DFT results

| compound | case | functional | remark | decimal logarithm of the gas-phase pressure in bar at 25 °C | decimal logarithm of the gas-phase pressure in bar at 100 °C | decimal logarithm of the gas-phase pressure in bar at 400 °C |
|---|---|---|---|---|---|---|
| an extra F atom in amorphous Ti42Si8N50 | mean over cells, most stable site half filled in equilibrium with ideal F2 gas | r²SCAN | not checked against measurements; a most stable site has a host atom moved to another place, and a lower one may have been missed; a learned potential made the glass | -157.8 | -124.4 | -65.3 |